a shorted capacitor of tetragonal (P42/nmc) ZrO2 (100) between Ta-ended TaN(111) electrodes, 8 cation planes thick, clamped to the polar phase's lattice, pseudocubic indices, fourfold axis in the plane along the polar phase's long axis, rock-salt TaN strained to fit the film, abrupt single-domain model by r2SCAN+rVV10 (remark: not checked against measurements; an electrode reconstructed; an electrode reconstructed in the reference capacitor) -> energy relative to the same capacitor with a polar film 0 meV per formula unit, part of the energy relative to the polar capacitor that comes from the two interfaces and the field -0.32 J/m²